{"compound": "zinc-blende Si0.5Ge0.5", "system": "Zn atom occupying a Si lattice site (Zn_Si), chemically ordered alloy, net charge 0, total spin 1, point group approx. C3v", "method": "r2SCAN on HSE06 geometries", "remark": "probably depends on the cell's size", "net spin on all the Ge atoms [electrons]": 1.13, "net spin on all the Si atoms [electrons]": 0.74, "net spin on all the Zn atoms [electrons]": 0.13}
{"compound": "A-La2O3", "system": "vacancy–Ge defect pair (v_La–Ge_La), charge state -1, total spin 1/2, approximate point group C1", "method": "DD-PBE0 on HSE06 geometries", "remark": "this charge is never the stable one", "net spin on all the Ge atoms [electrons]": 0.00, "net spin on all the La atoms [electrons]": -0.01, "net spin on all the O atoms [electrons]": 1.01}
{"compound": "monoclinic ZrO2", "space_group": "P21/c", "system": "Ge on Zr's site next to a vacancy of O, charge -1, spin 1/2, on the O site with 3 Zr at a mean 2.09 Å, about C1 symmetry", "method": "DD-PBE0 on HSE06 geometries", "net spin on all the Ge atoms [electrons]": 0.44, "net spin on all the O atoms [electrons]": 0.27, "net spin on all the Zr atoms [electrons]": 0.29}
{"compound": "quartz-type GeO2", "system": "N–N defect pair (N_O–N_O), charge state +1, total spin 1/2, approximate point group C1", "method": "DFT-HSE06", "net spin on all the Ge atoms [electrons]": 0.02, "net spin on all the N atoms [electrons]": 0.94, "net spin on all the O atoms [electrons]": 0.05}